DFT results

SiO2(101) surface (α-cristobalite) bearing 4.9 OH/nm² as single silanols, reaction O-SiMe2(NMe2)* + OH → O-SiMe(NMe2)(CH2)* + H2O (hydrogen abstraction by a radical; following O-H* + SiMe2(NMe2)2 → O-SiMe2(NMe2)* + HNMe2; the grafted Si is bonded to one O of the surface), cell cross-section 1.63 nm² parallel to the surface
functional: RPBE//r²SCAN+rVV10
remark: not checked against measurements; no saddle was found
effective energy barrier including the desorption step (largest climb from any state to any later state): 0.00 eV